Relaxed structures from a DFT study of N on Si's site near the interface of pseudomorphic Si0.75Ge0.25 on Si(001)

They can include metastable forms and reference structures, such as a clean host or a free molecule. Learned potentials proposed many of the starting structures, and made any amorphous part.

A periodic cell (Ge30NSi209, charge +1), relaxed in r2SCAN:
240
Lattice="12.174 0 0 0 12.174 0 0 0 32.9198" pbc="T T T"
Si 7.916 0.598 0.693
Si 11.564 1.854 0.7
Si 3.038 3.031 0.716
Si 6.681 4.286 0.695
Ge 10.343 5.474 0.722
Si 1.829 6.684 0.713
Si 5.469 7.926 0.711
Ge 9.122 9.134 0.719
Ge 0.629 10.308 0.696
Si 4.27 11.564 0.72
Ge 0.014 0.024 2.096
Si 3.659 1.213 2.089
Ge 7.311 2.442 2.091
Si 10.968 3.632 2.118
Si 2.407 4.85 2.069
Si 6.107 6.108 2.063
Si 9.751 7.309 2.128
Si 1.23 8.479 2.116
Si 4.859 9.737 2.097
Si 8.475 10.977 2.097
Ge 4.249 5.495 3.447
Si 7.912 6.709 3.449
Si 1.864 0.607 3.48
Si 5.471 1.794 3.472
Si 9.162 3.024 3.492
Si 0.604 4.277 3.474
Si 11.581 7.894 3.488
Si 3.039 9.135 3.478
Si 6.675 10.349 3.475
Ge 10.309 11.566 3.509
Si 7.302 8.513 4.811
Si 10.976 9.708 4.846
Si 2.464 10.971 4.843
Si 9.719 1.236 4.913
Ge 1.209 2.433 4.881
Ge 4.87 3.624 4.886
Ge 8.534 4.877 4.866
Si 0.008 6.08 4.875
Si 3.614 7.318 4.853
Si 6.088 12.172 4.854
Si 7.885 0.625 6.247
Si 1.829 6.688 6.247
Ge 5.481 7.879 6.219
Ge 9.145 9.072 6.228
Ge 0.618 10.366 6.248
Si 4.262 11.609 6.219
Si 11.536 1.824 6.288
Si 3.031 3.048 6.294
Si 6.708 4.248 6.274
Si 10.383 5.463 6.269
Si 3.654 1.222 7.633
Si 7.302 2.434 7.634
Si 2.432 4.875 7.638
Si 6.084 6.049 7.639
Si 1.219 8.504 7.616
Ge 4.884 9.778 7.621
Ge 8.532 10.957 7.647
Si 12.165 0.028 7.668
Si 10.958 3.649 7.657
Si 9.739 7.243 7.65
Si 1.833 0.628 9.009
Si 5.474 1.85 8.994
Si 9.122 3.027 9.013
Si 0.617 4.266 9.017
Si 4.265 5.441 9.004
Si 7.907 6.646 8.992
Ge 11.58 7.9 9.044
Ge 3.019 9.151 9.041
Si 6.703 10.323 9.041
Si 10.364 11.573 9.054
Ge 6.117 0.021 10.388
Si 9.713 1.219 10.401
Si 1.245 2.451 10.372
Si 4.867 3.64 10.399
Si 8.494 4.845 10.367
Si 0.064 6.057 10.437
Ge 3.663 7.257 10.434
Ge 7.299 8.463 10.434
Si 10.957 9.756 10.429
Si 2.385 11.004 10.416
Ge 10.326 5.511 11.745
Si 7.917 0.628 11.825
Ge 11.586 1.79 11.758
Si 3.039 3.055 11.77
Si 6.689 4.267 11.762
Si 9.137 9.158 11.793
Si 0.613 10.329 11.791
Ge 4.252 11.586 11.807
Si 1.866 6.636 11.866
Si 5.473 7.814 11.867
Si 9.7 7.338 13.149
Si 1.246 8.504 13.144
Si 3.593 1.274 13.188
Si 7.312 2.498 13.164
Ge 10.957 3.659 13.176
Ge 4.878 9.696 13.202
Si 8.53 10.975 13.166
Si 0.009 12.127 13.171
Si 2.516 4.804 13.255
Si 6.069 5.978 13.264
Si 1.831 0.541 14.53
Si 9.101 3.088 14.544
Si 0.64 4.245 14.526
Si 7.898 6.728 14.528
Ge 11.551 7.938 14.519
Si 6.716 10.399 14.543
Si 10.356 11.56 14.525
Ge 5.442 1.931 14.605
Si 3.039 9.036 14.561
Si 4.348 5.217 14.779
Ge 9.769 1.246 15.908
Ge 1.351 2.443 15.901
Si 8.383 4.871 15.888
Ge 12.139 6.047 15.931
Si 3.662 7.201 15.938
Si 7.289 8.553 15.911
Si 10.945 9.77 15.924
Si 2.454 10.898 15.905
Si 6.091 0.027 15.961
N 4.838 3.779 16.003
Si 3.347 3.181 17.102
Si 6.397 4.215 17.085
Si 7.919 0.613 17.304
Si 11.635 1.858 17.305
Si 10.238 5.444 17.286
Si 1.82 6.701 17.308
Si 5.46 7.931 17.27
Si 9.121 9.137 17.272
Si 0.61 10.36 17.271
Si 4.259 11.559 17.274
Si 3.723 1.293 18.549
Si 0.015 0.012 18.636
Si 7.214 2.472 18.552
Si 10.944 3.659 18.637
Si 2.503 4.865 18.587
Si 6.029 6.057 18.572
Si 9.72 7.303 18.628
Si 1.21 8.539 18.64
Si 4.864 9.746 18.645
Si 8.521 10.954 18.648
Si 1.861 0.675 19.933
Si 9.076 3.066 19.939
Si 0.639 4.253 19.948
Si 7.884 6.661 19.948
Si 5.484 1.827 20.001
Si 4.256 5.5 20.009
Si 11.556 7.913 19.985
Si 3.037 9.147 19.999
Si 6.693 10.346 20.001
Si 10.353 11.573 19.991
Si 9.703 1.234 21.318
Si 1.219 2.449 21.339
Si 8.512 4.87 21.34
Si 0.024 6.085 21.324
Si 7.287 8.497 21.331
Si 10.953 9.742 21.347
Si 2.45 11.005 21.32
Si 6.089 -0.001 21.36
Si 4.868 3.661 21.353
Si 3.646 7.324 21.365
Si 7.911 0.61 22.715
Si 11.545 1.841 22.68
Si 3.039 3.055 22.712
Si 6.695 4.262 22.715
Si 10.358 5.474 22.684
Si 1.822 6.706 22.715
Si 5.476 7.917 22.72
Si 9.121 9.118 22.695
Si 0.614 10.376 22.686
Si 4.258 11.578 22.715
Si 12.159 0.016 24.054
Si 3.646 1.229 24.075
Si 7.302 2.436 24.077
Si 10.954 3.657 24.063
Si 2.432 4.88 24.076
Si 6.087 6.089 24.078
Si 9.746 7.299 24.057
Si 1.218 8.545 24.06
Si 4.867 9.748 24.075
Si 8.517 10.948 24.066
Si 1.813 0.62 25.426
Si 5.474 1.83 25.438
Si 9.131 3.045 25.433
Si 0.604 4.267 25.433
Si 4.26 5.482 25.439
Si 7.921 6.694 25.43
Si 11.566 7.924 25.424
Si 3.041 9.138 25.433
Si 6.693 10.352 25.437
Si 10.343 11.566 25.427
Si 6.083 0.003 26.8
Si 9.737 1.218 26.797
Si 1.213 2.442 26.799
Si 4.868 3.655 26.801
Si 8.521 4.869 26.799
Si 12.172 6.096 26.793
Si 3.65 7.311 26.796
Si 7.309 8.522 26.793
Si 10.955 9.744 26.795
Si 2.428 10.967 26.792
Si 7.909 0.612 28.162
Si 11.564 1.83 28.163
Si 3.042 3.047 28.162
Si 6.693 4.261 28.164
Si 10.347 5.48 28.159
Si 1.826 6.701 28.159
Si 5.48 7.912 28.154
Si 9.13 9.136 28.161
Si 0.608 10.351 28.158
Si 4.254 11.57 28.161
Si 0.003 0.003 29.523
Si 3.65 1.223 29.529
Si 7.299 2.434 29.529
Si 10.956 3.656 29.53
Si 2.435 4.875 29.523
Si 6.079 6.087 29.523
Si 9.733 7.304 29.52
Si 1.219 8.527 29.523
Si 4.871 9.738 29.515
Si 8.52 10.962 29.527
Si 1.827 0.609 30.893
Si 5.474 1.828 30.9
Si 9.125 3.042 30.891
Si 0.615 4.264 30.89
Si 4.256 5.481 30.896
Si 7.903 6.698 30.883
Si 11.563 7.909 30.877
Si 3.053 9.126 30.886
Si 6.69 10.351 30.885
Si 10.351 11.574 30.885
Si 8.495 4.868 32.241
Si 0.017 6.097 32.248
Si 7.275 8.517 32.244
Si 10.953 9.736 32.223
Si 2.473 10.96 32.242
Si 9.743 1.22 32.262
Si 1.219 2.437 32.257
Si 4.857 3.654 32.266
Si 3.649 7.305 32.267
Si 6.087 12.172 32.261

A periodic cell (Ge30NSi209, charge +1), relaxed in r2SCAN:
240
Lattice="12.174 0 0 0 12.174 0 0 0 32.9198" pbc="T T T"
Si 7.918 0.597 0.695
Si 11.566 1.851 0.698
Si 3.041 3.028 0.716
Si 6.682 4.283 0.696
Ge 10.345 5.47 0.72
Si 1.832 6.682 0.711
Si 5.473 7.923 0.708
Ge 9.124 9.133 0.717
Ge 0.631 10.307 0.694
Si 4.274 11.562 0.721
Ge 0.017 0.021 2.093
Si 3.663 1.209 2.087
Ge 7.31 2.439 2.092
Si 10.966 3.625 2.113
Si 2.407 4.846 2.065
Si 6.107 6.105 2.06
Si 9.753 7.306 2.123
Si 1.234 8.477 2.11
Si 4.866 9.733 2.094
Si 8.477 10.974 2.095
Ge 4.253 5.484 3.442
Si 7.916 6.701 3.442
Si 1.87 0.597 3.475
Si 5.474 1.784 3.473
Si 9.164 3.015 3.49
Si 0.605 4.264 3.463
Si 11.588 7.885 3.479
Si 3.049 9.124 3.469
Si 6.682 10.339 3.474
Ge 10.315 11.558 3.504
Si 3.616 7.305 4.844
Si 7.31 8.501 4.808
Si 10.984 9.699 4.835
Si 2.476 10.957 4.832
Si 9.72 1.225 4.91
Ge 1.214 2.423 4.871
Ge 4.871 3.615 4.883
Ge 8.534 4.87 4.86
Si 0.006 6.065 4.859
Si 6.093 12.161 4.854
Si 7.892 0.605 6.247
Si 1.828 6.659 6.226
Ge 5.488 7.859 6.208
Ge 9.161 9.056 6.219
Ge 0.637 10.339 6.23
Si 4.27 11.589 6.218
Si 11.544 1.81 6.275
Si 3.034 3.032 6.289
Si 6.713 4.236 6.268
Si 10.385 5.455 6.257
Si 0.009 0.003 7.637
Si 3.657 1.206 7.627
Si 7.309 2.422 7.627
Si 10.965 3.642 7.637
Si 2.436 4.86 7.632
Si 6.09 6.035 7.635
Si 1.215 8.463 7.594
Ge 4.885 9.75 7.614
Ge 8.537 10.929 7.643
Si 9.754 7.234 7.652
Si 1.836 0.602 8.994
Si 5.483 1.828 8.983
Si 9.141 3.009 8.991
Si 0.616 4.256 9.005
Si 4.273 5.418 8.998
Si 7.919 6.637 8.981
Ge 3.013 9.087 9.009
Si 6.708 10.277 9.035
Si 10.398 11.534 9.018
Ge 11.6 7.872 9.059
Si 9.759 1.183 10.342
Si 1.236 2.44 10.348
Si 8.522 4.84 10.34
Si 4.877 3.624 10.394
Ge 3.672 7.224 10.447
Si 10.956 9.734 10.431
Si 2.361 10.935 10.354
Ge 6.122 12.159 10.357
Si 0.097 6.032 10.469
Ge 7.285 8.421 10.461
Si 7.985 0.569 11.729
Si 3.032 3.015 11.736
Si 6.734 4.24 11.724
Ge 10.34 5.494 11.748
Ge 4.228 11.481 11.703
Ge 11.588 1.784 11.75
Si 9.134 9.131 11.797
Si 0.613 10.314 11.787
Si 1.916 6.581 11.918
Si 5.469 7.727 11.918
Si 3.602 1.158 13.037
Si 7.381 2.41 13.021
Si 1.246 8.49 13.145
Ge 10.95 3.649 13.194
Si 9.69 7.315 13.156
Ge 4.886 9.674 13.189
Si 8.535 10.964 13.153
Si 0.026 12.133 13.174
Si 2.587 4.737 13.342
Si 6.057 5.869 13.339
Ge 5.426 1.987 14.281
Si 1.866 0.588 14.5
Si 9.057 3.081 14.528
Si 0.65 4.234 14.543
Si 7.886 6.713 14.547
Ge 11.545 7.935 14.521
Si 6.699 10.452 14.539
Si 10.357 11.573 14.517
Si 3.023 9.095 14.555
Si 4.638 4.361 14.69
Si 6.052 0.175 15.845
Ge 9.766 1.267 15.905
Ge 1.409 2.48 15.944
Si 8.321 4.857 15.92
Ge 12.114 6.047 15.939
Si 7.28 8.587 15.888
Si 10.938 9.784 15.917
Si 2.445 10.971 15.909
Si 3.612 7.333 15.957
N 4.725 4.13 16.481
Si 4.276 11.645 17.233
Si 7.872 0.674 17.263
Si 11.649 1.882 17.296
Si 3.327 3.3 17.272
Si 6.353 4.326 17.255
Si 10.204 5.445 17.287
Si 1.81 6.705 17.299
Si 5.464 7.949 17.253
Si 9.108 9.165 17.264
Si 0.605 10.388 17.26
Si 0.004 0.04 18.64
Si 3.706 1.334 18.588
Si 7.207 2.511 18.587
Si 10.932 3.676 18.647
Si 9.708 7.33 18.626
Si 1.206 8.577 18.636
Si 4.855 9.811 18.61
Si 8.49 11.006 18.615
Si 2.425 4.933 18.697
Si 6.055 6.167 18.677
Si 1.851 0.692 19.947
Si 5.481 1.847 20.029
Si 9.07 3.084 19.958
Si 0.581 4.296 20.009
Si 4.246 5.549 20.047
Si 7.905 6.736 20.013
Si 11.547 7.938 19.979
Si 3.043 9.18 19.982
Si 6.689 10.374 19.991
Si 10.329 11.604 19.975
Si 9.699 1.256 21.332
Si 10.939 9.778 21.34
Si 2.438 11.028 21.328
Si 6.08 0.018 21.373
Si 1.204 2.472 21.356
Si 4.86 3.692 21.371
Si 8.509 4.899 21.357
Si 12.161 6.13 21.363
Si 3.638 7.374 21.387
Si 7.292 8.561 21.368
Si 7.91 0.625 22.725
Si 11.539 1.856 22.696
Si 3.031 3.077 22.721
Si 6.691 4.287 22.727
Si 10.338 5.505 22.718
Si 1.811 6.74 22.727
Si 5.475 7.953 22.737
Si 9.127 9.161 22.72
Si 0.603 10.393 22.687
Si 4.253 11.592 22.723
Si 12.155 0.032 24.066
Si 3.641 1.248 24.081
Si 7.296 2.455 24.083
Si 10.949 3.677 24.076
Si 2.424 4.904 24.082
Si 6.081 6.115 24.087
Si 9.73 7.331 24.08
Si 1.204 8.571 24.075
Si 4.861 9.773 24.094
Si 8.519 10.981 24.091
Si 1.812 0.633 25.434
Si 5.472 1.845 25.443
Si 9.127 3.06 25.442
Si 0.602 4.283 25.441
Si 4.255 5.5 25.443
Si 7.91 6.717 25.446
Si 11.558 7.942 25.439
Si 3.033 9.157 25.444
Si 10.347 11.587 25.447
Si 6.691 10.371 25.451
Si 6.08 0.021 26.81
Si 9.736 1.238 26.81
Si 1.212 2.457 26.804
Si 4.864 3.671 26.803
Si 8.515 4.884 26.804
Si 12.167 6.111 26.801
Si 3.643 7.326 26.802
Si 7.3 8.54 26.808
Si 10.951 9.76 26.809
Si 2.425 10.983 26.803
Si 7.908 0.624 28.169
Si 11.566 1.843 28.171
Si 3.042 3.057 28.166
Si 6.691 4.271 28.168
Si 10.344 5.489 28.164
Si 1.823 6.711 28.165
Si 5.474 7.924 28.162
Si 9.127 9.146 28.171
Si 0.607 10.363 28.168
Si 4.253 11.582 28.169
Si 0.002 0.014 29.529
Si 3.649 1.233 29.534
Si 7.297 2.444 29.534
Si 10.955 3.666 29.537
Si 2.433 4.883 29.526
Si 6.075 6.095 29.526
Si 9.73 7.312 29.525
Si 1.218 8.535 29.529
Si 4.867 9.748 29.521
Si 8.517 10.972 29.533
Si 1.829 0.615 30.897
Si 5.475 1.833 30.904
Si 9.126 3.046 30.894
Si 0.616 4.27 30.893
Si 4.256 5.484 30.898
Si 7.902 6.701 30.884
Si 11.563 7.913 30.88
Si 3.053 9.131 30.89
Si 6.69 10.356 30.889
Si 10.351 11.579 30.888
Si 8.494 4.87 32.242
Si 0.017 6.1 32.249
Si 7.275 8.519 32.243
Si 10.953 9.739 32.224
Si 2.474 10.963 32.244
Si 6.087 0.001 32.262
Si 9.742 1.222 32.263
Si 1.22 2.441 32.258
Si 4.856 3.657 32.267
Si 3.65 7.308 32.267

A periodic cell (Ge30NSi209, charge +1), relaxed in r2SCAN:
240
Lattice="12.174 0 0 0 12.174 0 0 0 32.9198" pbc="T T T"
Si 7.916 0.596 0.695
Si 11.564 1.848 0.699
Si 3.039 3.028 0.717
Si 6.682 4.284 0.695
Ge 10.344 5.471 0.72
Si 1.83 6.681 0.714
Si 5.471 7.923 0.713
Ge 9.122 9.132 0.72
Ge 0.629 10.305 0.699
Si 4.271 11.561 0.724
Ge 0.009 0.018 2.099
Si 3.655 1.21 2.091
Ge 7.307 2.439 2.092
Si 10.964 3.626 2.114
Si 2.404 4.845 2.069
Si 6.106 6.104 2.064
Si 9.749 7.305 2.127
Si 1.229 8.474 2.117
Si 4.857 9.733 2.101
Si 8.472 10.974 2.099
Ge 4.249 5.488 3.447
Si 1.86 0.601 3.482
Si 5.468 1.789 3.473
Si 9.16 3.019 3.491
Si 0.6 4.265 3.469
Si 7.913 6.702 3.451
Si 11.581 7.886 3.49
Si 3.037 9.129 3.482
Si 6.674 10.343 3.479
Ge 10.305 11.558 3.514
Si 7.3 8.504 4.814
Si 10.97 9.697 4.849
Si 2.456 10.964 4.846
Si 9.712 1.232 4.914
Ge 1.201 2.425 4.884
Ge 4.864 3.617 4.888
Ge 8.53 4.869 4.87
Si 12.171 6.063 4.87
Si 3.611 7.308 4.853
Si 6.082 12.167 4.856
Si 7.881 0.621 6.248
Si 1.821 6.662 6.234
Ge 5.481 7.867 6.222
Ge 9.144 9.055 6.236
Si 4.256 11.601 6.221
Si 11.527 1.819 6.292
Si 3.026 3.036 6.296
Si 6.704 4.239 6.277
Si 10.379 5.449 6.276
Ge 0.609 10.359 6.253
Si 3.646 1.213 7.638
Si 7.294 2.427 7.641
Si 2.425 4.861 7.642
Si 6.077 6.035 7.646
Si 1.2 8.472 7.592
Ge 4.877 9.767 7.617
Ge 8.529 10.95 7.641
Si 12.153 0.026 7.674
Si 10.949 3.639 7.673
Si 9.727 7.221 7.665
Si 1.824 0.621 9.013
Si 5.468 1.839 9
Si 9.108 3.017 9.029
Si 0.616 4.25 9.028
Si 4.261 5.418 9.01
Si 7.896 6.619 9.013
Ge 11.58 7.879 9.047
Ge 3 9.103 9.003
Si 6.704 10.315 9.031
Si 10.351 11.572 9.061
Ge 6.113 0.006 10.383
Si 9.68 1.209 10.423
Si 1.247 2.446 10.398
Si 4.859 3.624 10.416
Si 8.467 4.817 10.408
Ge 3.659 7.241 10.429
Ge 7.293 8.46 10.426
Si 10.948 9.745 10.417
Si 2.354 10.947 10.358
Si 0.068 6.042 10.452
Ge 4.215 11.498 11.715
Ge 11.567 1.786 11.762
Si 3.051 3.025 11.806
Si 6.662 4.223 11.822
Ge 10.325 5.494 11.753
Si 9.137 9.15 11.781
Si 0.604 10.316 11.775
Si 7.88 0.638 11.862
Si 1.882 6.616 11.882
Si 5.476 7.801 11.854
Si 3.569 1.129 13.093
Si 9.709 7.338 13.14
Si 1.247 8.506 13.139
Ge 10.923 3.645 13.2
Ge 4.874 9.68 13.182
Si 8.522 10.958 13.157
Si 12.153 12.115 13.163
Si 7.181 2.438 13.267
Si 2.56 4.811 13.299
Si 6.069 5.998 13.267
Si 1.803 0.552 14.492
Si 0.646 4.258 14.517
Si 7.927 6.697 14.519
Ge 11.554 7.949 14.511
Si 6.746 10.287 14.526
Si 10.339 11.556 14.521
Ge 5.269 1.671 14.639
Si 9.046 3.066 14.561
Si 3.018 9.114 14.553
Si 4.371 5.392 14.854
Ge 9.8 1.256 15.91
Ge 1.466 2.512 15.889
Si 8.407 4.879 15.905
Ge 12.144 6.067 15.922
Si 3.642 7.337 15.946
Si 7.319 8.498 15.91
Si 10.948 9.779 15.921
Si 2.45 10.961 15.904
Si 6.128 12.049 15.912
N 4.84 4.332 16.251
Si 3.9 2.814 16.445
Si 6.414 4.407 17.143
Si 7.907 0.632 17.265
Si 11.709 1.883 17.28
Si 10.258 5.465 17.284
Si 1.834 6.69 17.296
Si 5.475 7.965 17.284
Si 9.129 9.151 17.273
Si 0.62 10.366 17.261
Si 4.291 11.545 17.273
Si 3.79 1.383 18.449
Si 7.202 2.529 18.498
Si 0.038 0.033 18.625
Si 10.955 3.67 18.626
Si 9.732 7.326 18.634
Si 1.216 8.548 18.646
Si 8.524 10.99 18.632
Si 2.429 4.922 18.677
Si 6.078 6.16 18.659
Si 4.876 9.764 18.666
Si 1.914 0.723 19.86
Si 9.07 3.079 19.903
Si 5.51 1.857 19.971
Si 0.606 4.276 19.984
Si 4.272 5.484 19.996
Si 7.921 6.727 20.005
Si 11.565 7.932 19.988
Si 3.049 9.148 19.998
Si 6.712 10.374 20.005
Si 10.365 11.6 19.973
Si 6.098 0.033 21.346
Si 9.707 1.26 21.302
Si 1.232 2.454 21.327
Si 8.522 4.882 21.333
Si 10.962 9.776 21.343
Si 2.47 11.048 21.284
Si 4.882 3.666 21.356
Si 0.007 6.123 21.358
Si 3.639 7.327 21.365
Si 7.312 8.55 21.365
Si 7.923 0.63 22.706
Si 11.556 1.848 22.666
Si 3.048 3.062 22.705
Si 6.709 4.273 22.713
Si 10.35 5.483 22.7
Si 1.829 6.71 22.724
Si 5.488 7.923 22.714
Si 9.145 9.153 22.716
Si 0.637 10.403 22.663
Si 4.272 11.594 22.698
Si 12.166 0.028 24.049
Si 3.653 1.237 24.071
Si 7.313 2.448 24.076
Si 10.966 3.663 24.062
Si 2.44 4.882 24.079
Si 6.096 6.1 24.076
Si 9.749 7.32 24.067
Si 1.227 8.57 24.052
Si 4.867 9.76 24.062
Si 8.528 10.979 24.074
Si 1.821 0.627 25.422
Si 5.483 1.837 25.433
Si 9.142 3.052 25.433
Si 0.613 4.271 25.435
Si 4.27 5.488 25.436
Si 7.926 6.707 25.435
Si 11.578 7.936 25.42
Si 3.049 9.149 25.43
Si 6.7 10.359 25.428
Si 10.356 11.581 25.432
Si 6.085 0.008 26.796
Si 9.746 1.229 26.802
Si 1.219 2.447 26.8
Si 4.874 3.66 26.799
Si 8.528 4.876 26.797
Si 0.007 6.106 26.791
Si 3.655 7.318 26.791
Si 7.309 8.534 26.794
Si 10.96 9.753 26.795
Si 2.432 10.975 26.791
Si 7.914 0.613 28.159
Si 11.572 1.836 28.168
Si 3.05 3.051 28.162
Si 6.7 4.264 28.162
Si 10.354 5.487 28.157
Si 1.833 6.706 28.158
Si 5.483 7.919 28.154
Si 9.135 9.141 28.16
Si 0.614 10.356 28.158
Si 4.259 11.574 28.16
Si 0.007 0.006 29.526
Si 3.654 1.226 29.53
Si 7.301 2.436 29.528
Si 10.96 3.662 29.531
Si 2.439 4.878 29.523
Si 6.082 6.09 29.521
Si 9.735 7.308 29.52
Si 1.223 8.53 29.523
Si 4.872 9.742 29.516
Si 8.522 10.966 29.527
Si 1.831 0.609 30.895
Si 5.478 1.828 30.901
Si 9.129 3.042 30.889
Si 0.619 4.267 30.891
Si 4.26 5.482 30.896
Si 7.905 6.7 30.882
Si 11.567 7.91 30.877
Si 3.056 9.127 30.888
Si 6.692 10.352 30.886
Si 10.354 11.574 30.886
Si 8.495 4.867 32.239
Si 0.018 6.097 32.248
Si 7.275 8.517 32.245
Si 10.953 9.735 32.224
Si 2.473 10.959 32.246
Si 9.742 1.219 32.261
Si 1.219 2.437 32.258
Si 4.857 3.654 32.266
Si 3.65 7.304 32.268
Si 6.086 12.171 32.263
